Relaxed structures from a DFT study of an ordered alloy with Ca on 1 of 16 W sites in W (Im-3m); neutral W15Ca cell of symmetry Pm-3m, in tension along [100]

They can include metastable forms, forms that only their symmetry keeps from distorting, and reference structures, such as a clean host or a free molecule. Many lattices were held, and may come from another functional.

The crystal with its guest (W15Ca), relaxed in r2SCAN with the lattice free:
{"group": "Pm-3m", "cell": {"a": 6.372}, "sites": [["Ca", "1a", 0, 0, 0], ["W", "1b", 0.5, 0.5, 0.5], ["W", "3c", 0, 0.5, 0.5], ["W", "3d", 0, 0, 0.5], ["W", "8g", 0.2542, 0.2542, 0.2542]]}

The crystal with its guest (W15Ca), relaxed in r2SCAN with its tensile strain held at 1% and its other strains free:
{"group": "P4/mmm", "cell": {"a": 6.355, "c": 6.436}, "sites": [["Ca", "1a", 0, 0, 0], ["W", "1b", 0, 0, 0.5], ["W", "1c", 0.5, 0.5, 0], ["W", "1d", 0.5, 0.5, 0.5], ["W", "2e", 0, 0.5, 0.5], ["W", "2f", 0, 0.5, 0], ["W", "8r", 0.2541, 0.2541, 0.2545]]}

The crystal with its guest (W15Ca), relaxed in r2SCAN with its tensile strain held at 2.5% and its other strains free:
{"group": "P4/mmm", "cell": {"a": 6.328, "c": 6.531}, "sites": [["Ca", "1a", 0, 0, 0], ["W", "1b", 0, 0, 0.5], ["W", "1c", 0.5, 0.5, 0], ["W", "1d", 0.5, 0.5, 0.5], ["W", "2e", 0, 0.5, 0.5], ["W", "2f", 0, 0.5, 0], ["W", "8r", 0.2541, 0.2541, 0.2551]]}

The crystal with its guest (W15Ca), relaxed in r2SCAN with its tensile strain held at 5% and its other strains free:
{"group": "P4/mmm", "cell": {"a": 6.286, "c": 6.691}, "sites": [["Ca", "1a", 0, 0, 0], ["W", "1b", 0, 0, 0.5], ["W", "1c", 0.5, 0.5, 0], ["W", "1d", 0.5, 0.5, 0.5], ["W", "2e", 0, 0.5, 0.5], ["W", "2f", 0, 0.5, 0], ["W", "8r", 0.2539, 0.2539, 0.256]]}

The crystal with its guest (W15Ca), relaxed in r2SCAN with its tensile strain held at 7.5% and its other strains free:
{"group": "P4/mmm", "cell": {"a": 6.244, "c": 6.85}, "sites": [["Ca", "1a", 0, 0, 0], ["W", "1b", 0, 0, 0.5], ["W", "1c", 0.5, 0.5, 0], ["W", "1d", 0.5, 0.5, 0.5], ["W", "2e", 0, 0.5, 0.5], ["W", "2f", 0, 0.5, 0], ["W", "8r", 0.2537, 0.2537, 0.257]]}

The crystal with its guest (W15Ca), relaxed in r2SCAN with its tensile strain held at 10% and its other strains free:
{"group": "P4/mmm", "cell": {"a": 6.198, "c": 7.009}, "sites": [["Ca", "1a", 0, 0, 0], ["W", "1b", 0, 0, 0.5], ["W", "1c", 0.5, 0.5, 0], ["W", "1d", 0.5, 0.5, 0.5], ["W", "2e", 0, 0.5, 0.5], ["W", "2f", 0, 0.5, 0], ["W", "8r", 0.2536, 0.2536, 0.2585]]}

The crystal with its guest (W15Ca), relaxed in r2SCAN with its tensile strain held at 12.5% and its other strains free:
{"group": "P4/mmm", "cell": {"a": 6.149, "c": 7.169}, "sites": [["Ca", "1a", 0, 0, 0], ["W", "1b", 0, 0, 0.5], ["W", "1c", 0.5, 0.5, 0], ["W", "1d", 0.5, 0.5, 0.5], ["W", "2e", 0, 0.5, 0.5], ["W", "2f", 0, 0.5, 0], ["W", "8r", 0.2535, 0.2535, 0.2601]]}

The crystal with its guest (W15Ca), relaxed in r2SCAN with its tensile strain held at 17.5% and its other strains free:
{"group": "P4/mmm", "cell": {"a": 6.048, "c": 7.487}, "sites": [["Ca", "1a", 0, 0, 0], ["W", "1b", 0, 0, 0.5], ["W", "1c", 0.5, 0.5, 0], ["W", "1d", 0.5, 0.5, 0.5], ["W", "2e", 0, 0.5, 0.5], ["W", "2f", 0, 0.5, 0], ["W", "8r", 0.2531, 0.2531, 0.2656]]}

The crystal with its guest (W15Ca), relaxed in r2SCAN with its tensile strain held at 15% and its other strains free:
{"group": "P4/mmm", "cell": {"a": 6.101, "c": 7.328}, "sites": [["Ca", "1a", 0, 0, 0], ["W", "1b", 0, 0, 0.5], ["W", "1c", 0.5, 0.5, 0], ["W", "1d", 0.5, 0.5, 0.5], ["W", "2e", 0, 0.5, 0.5], ["W", "2f", 0, 0.5, 0], ["W", "8r", 0.2533, 0.2533, 0.2628]]}

The crystal with its guest (W15Ca), relaxed in PBEsol with the lattice free:
{"group": "Pm-3m", "cell": {"a": 6.341}, "sites": [["Ca", "1a", 0, 0, 0], ["W", "1b", 0.5, 0.5, 0.5], ["W", "3c", 0, 0.5, 0.5], ["W", "3d", 0, 0, 0.5], ["W", "8g", 0.2537, 0.2537, 0.2537]]}

The crystal with its guest (W15Ca), relaxed in PBEsol with its tensile strain held at 1% and its other strains free:
{"group": "P4/mmm", "cell": {"a": 6.323, "c": 6.405}, "sites": [["Ca", "1a", 0, 0, 0], ["W", "1b", 0, 0, 0.5], ["W", "1c", 0.5, 0.5, 0], ["W", "1d", 0.5, 0.5, 0.5], ["W", "2e", 0, 0.5, 0.5], ["W", "2f", 0, 0.5, 0], ["W", "8r", 0.2537, 0.2537, 0.254]]}

The crystal with its guest (W15Ca), relaxed in PBEsol with its tensile strain held at 2.5% and its other strains free:
{"group": "P4/mmm", "cell": {"a": 6.297, "c": 6.5}, "sites": [["Ca", "1a", 0, 0, 0], ["W", "1b", 0, 0, 0.5], ["W", "1c", 0.5, 0.5, 0], ["W", "1d", 0.5, 0.5, 0.5], ["W", "2e", 0, 0.5, 0.5], ["W", "2f", 0, 0.5, 0], ["W", "8r", 0.2536, 0.2536, 0.2545]]}

The crystal with its guest (W15Ca), relaxed in PBEsol with its tensile strain held at 5% and its other strains free:
{"group": "P4/mmm", "cell": {"a": 6.253, "c": 6.658}, "sites": [["Ca", "1a", 0, 0, 0], ["W", "1b", 0, 0, 0.5], ["W", "1c", 0.5, 0.5, 0], ["W", "1d", 0.5, 0.5, 0.5], ["W", "2e", 0, 0.5, 0.5], ["W", "2f", 0, 0.5, 0], ["W", "8r", 0.2535, 0.2535, 0.2554]]}

The crystal with its guest (W15Ca), relaxed in PBEsol with its tensile strain held at 7.5% and its other strains free:
{"group": "P4/mmm", "cell": {"a": 6.211, "c": 6.817}, "sites": [["Ca", "1a", 0, 0, 0], ["W", "1b", 0, 0, 0.5], ["W", "1c", 0.5, 0.5, 0], ["W", "1d", 0.5, 0.5, 0.5], ["W", "2e", 0, 0.5, 0.5], ["W", "2f", 0, 0.5, 0], ["W", "8r", 0.2534, 0.2534, 0.2564]]}

The crystal with its guest (W15Ca), relaxed in PBEsol with its tensile strain held at 10% and its other strains free:
{"group": "P4/mmm", "cell": {"a": 6.164, "c": 6.976}, "sites": [["Ca", "1a", 0, 0, 0], ["W", "1b", 0, 0, 0.5], ["W", "1c", 0.5, 0.5, 0], ["W", "1d", 0.5, 0.5, 0.5], ["W", "2e", 0, 0.5, 0.5], ["W", "2f", 0, 0.5, 0], ["W", "8r", 0.2533, 0.2533, 0.2579]]}

The crystal with its guest (W15Ca), relaxed in PBEsol with its tensile strain held at 12.5% and its other strains free:
{"group": "P4/mmm", "cell": {"a": 6.115, "c": 7.134}, "sites": [["Ca", "1a", 0, 0, 0], ["W", "1b", 0, 0, 0.5], ["W", "1c", 0.5, 0.5, 0], ["W", "1d", 0.5, 0.5, 0.5], ["W", "2e", 0, 0.5, 0.5], ["W", "2f", 0, 0.5, 0], ["W", "8r", 0.2532, 0.2532, 0.2597]]}

The crystal with its guest (W15Ca), relaxed in PBEsol with its tensile strain held at 15% and its other strains free:
{"group": "P4/mmm", "cell": {"a": 6.065, "c": 7.293}, "sites": [["Ca", "1a", 0, 0, 0], ["W", "1b", 0, 0, 0.5], ["W", "1c", 0.5, 0.5, 0], ["W", "1d", 0.5, 0.5, 0.5], ["W", "2e", 0, 0.5, 0.5], ["W", "2f", 0, 0.5, 0], ["W", "8r", 0.2531, 0.2531, 0.2622]]}

The crystal with its guest (W15Ca), relaxed in PBEsol with its tensile strain held at 17.5% and its other strains free:
{"group": "P4/mmm", "cell": {"a": 6.012, "c": 7.451}, "sites": [["Ca", "1a", 0, 0, 0], ["W", "1b", 0, 0, 0.5], ["W", "1c", 0.5, 0.5, 0], ["W", "1d", 0.5, 0.5, 0.5], ["W", "2e", 0, 0.5, 0.5], ["W", "2f", 0, 0.5, 0], ["W", "8r", 0.2531, 0.2531, 0.2654]]}

The crystal with its guest (W15Ca), relaxed in PBEsol with its tensile strain held at 16.25% and its other strains free:
{"group": "P4/mmm", "cell": {"a": 6.038, "c": 7.372}, "sites": [["Ca", "1a", 0, 0, 0], ["W", "1b", 0, 0, 0.5], ["W", "1c", 0.5, 0.5, 0], ["W", "1d", 0.5, 0.5, 0.5], ["W", "2e", 0, 0.5, 0.5], ["W", "2f", 0, 0.5, 0], ["W", "8r", 0.2531, 0.2531, 0.264]]}

The crystal with its guest (W15Ca), relaxed in PBEsol with its tensile strain held at 13.93% and its other strains free:
{"group": "P4/mmm", "cell": {"a": 6.087, "c": 7.225}, "sites": [["Ca", "1a", 0, 0, 0], ["W", "1b", 0, 0, 0.5], ["W", "1c", 0.5, 0.5, 0], ["W", "1d", 0.5, 0.5, 0.5], ["W", "2e", 0, 0.5, 0.5], ["W", "2f", 0, 0.5, 0], ["W", "8r", 0.2531, 0.2531, 0.2612]]}

The crystal with its guest (W15Ca), relaxed in RPBE with the lattice free:
{"group": "Pm-3m", "cell": {"a": 6.433}, "sites": [["Ca", "1a", 0, 0, 0], ["W", "1b", 0.5, 0.5, 0.5], ["W", "3c", 0, 0.5, 0.5], ["W", "3d", 0, 0, 0.5], ["W", "8g", 0.2543, 0.2543, 0.2543]]}

The crystal with its guest (W15Ca), relaxed in RPBE with its tensile strain held at 1% and its other strains free:
{"group": "P4/mmm", "cell": {"a": 6.415, "c": 6.498}, "sites": [["Ca", "1a", 0, 0, 0], ["W", "1b", 0, 0, 0.5], ["W", "1c", 0.5, 0.5, 0], ["W", "1d", 0.5, 0.5, 0.5], ["W", "2e", 0, 0.5, 0.5], ["W", "2f", 0, 0.5, 0], ["W", "8r", 0.2543, 0.2543, 0.2546]]}

The crystal with its guest (W15Ca), relaxed in RPBE with its tensile strain held at 2.5% and its other strains free:
{"group": "P4/mmm", "cell": {"a": 6.388, "c": 6.594}, "sites": [["Ca", "1a", 0, 0, 0], ["W", "1b", 0, 0, 0.5], ["W", "1c", 0.5, 0.5, 0], ["W", "1d", 0.5, 0.5, 0.5], ["W", "2e", 0, 0.5, 0.5], ["W", "2f", 0, 0.5, 0], ["W", "8r", 0.2542, 0.2542, 0.2552]]}

The crystal with its guest (W15Ca), relaxed in RPBE with its tensile strain held at 5% and its other strains free:
{"group": "P4/mmm", "cell": {"a": 6.345, "c": 6.755}, "sites": [["Ca", "1a", 0, 0, 0], ["W", "1b", 0, 0, 0.5], ["W", "1c", 0.5, 0.5, 0], ["W", "1d", 0.5, 0.5, 0.5], ["W", "2e", 0, 0.5, 0.5], ["W", "2f", 0, 0.5, 0], ["W", "8r", 0.254, 0.254, 0.2561]]}

The crystal with its guest (W15Ca), relaxed in RPBE with its tensile strain held at 7.5% and its other strains free:
{"group": "P4/mmm", "cell": {"a": 6.302, "c": 6.916}, "sites": [["Ca", "1a", 0, 0, 0], ["W", "1b", 0, 0, 0.5], ["W", "1c", 0.5, 0.5, 0], ["W", "1d", 0.5, 0.5, 0.5], ["W", "2e", 0, 0.5, 0.5], ["W", "2f", 0, 0.5, 0], ["W", "8r", 0.2538, 0.2538, 0.2572]]}

The crystal with its guest (W15Ca), relaxed in RPBE with its tensile strain held at 10% and its other strains free:
{"group": "P4/mmm", "cell": {"a": 6.254, "c": 7.077}, "sites": [["Ca", "1a", 0, 0, 0], ["W", "1b", 0, 0, 0.5], ["W", "1c", 0.5, 0.5, 0], ["W", "1d", 0.5, 0.5, 0.5], ["W", "2e", 0, 0.5, 0.5], ["W", "2f", 0, 0.5, 0], ["W", "8r", 0.2537, 0.2537, 0.2588]]}

The crystal with its guest (W15Ca), relaxed in RPBE with its tensile strain held at 12.5% and its other strains free:
{"group": "P4/mmm", "cell": {"a": 6.204, "c": 7.238}, "sites": [["Ca", "1a", 0, 0, 0], ["W", "1b", 0, 0, 0.5], ["W", "1c", 0.5, 0.5, 0], ["W", "1d", 0.5, 0.5, 0.5], ["W", "2e", 0, 0.5, 0.5], ["W", "2f", 0, 0.5, 0], ["W", "8r", 0.2536, 0.2536, 0.2606]]}

The crystal with its guest (W15Ca), relaxed in RPBE with its tensile strain held at 15% and its other strains free:
{"group": "P4/mmm", "cell": {"a": 6.152, "c": 7.398}, "sites": [["Ca", "1a", 0, 0, 0], ["W", "1b", 0, 0, 0.5], ["W", "1c", 0.5, 0.5, 0], ["W", "1d", 0.5, 0.5, 0.5], ["W", "2e", 0, 0.5, 0.5], ["W", "2f", 0, 0.5, 0], ["W", "8r", 0.2534, 0.2534, 0.2631]]}

The crystal with its guest (W15Ca), relaxed in RPBE with its tensile strain held at 17.5% and its other strains free:
{"group": "P4/mmm", "cell": {"a": 6.101, "c": 7.559}, "sites": [["Ca", "1a", 0, 0, 0], ["W", "1b", 0, 0, 0.5], ["W", "1c", 0.5, 0.5, 0], ["W", "1d", 0.5, 0.5, 0.5], ["W", "2e", 0, 0.5, 0.5], ["W", "2f", 0, 0.5, 0], ["W", "8r", 0.2533, 0.2533, 0.2665]]}

The crystal with its guest (W15Ca), relaxed in RPBE with its tensile strain held at 16.25% and its other strains free:
{"group": "P4/mmm", "cell": {"a": 6.126, "c": 7.479}, "sites": [["Ca", "1a", 0, 0, 0], ["W", "1b", 0, 0, 0.5], ["W", "1c", 0.5, 0.5, 0], ["W", "1d", 0.5, 0.5, 0.5], ["W", "2e", 0, 0.5, 0.5], ["W", "2f", 0, 0.5, 0], ["W", "8r", 0.2533, 0.2533, 0.2653]]}

The crystal with its guest (W15Ca), relaxed in RPBE with its tensile strain held at 13.93% and its other strains free:
{"group": "P4/mmm", "cell": {"a": 6.176, "c": 7.33}, "sites": [["Ca", "1a", 0, 0, 0], ["W", "1b", 0, 0, 0.5], ["W", "1c", 0.5, 0.5, 0], ["W", "1d", 0.5, 0.5, 0.5], ["W", "2e", 0, 0.5, 0.5], ["W", "2f", 0, 0.5, 0], ["W", "8r", 0.2535, 0.2535, 0.2622]]}
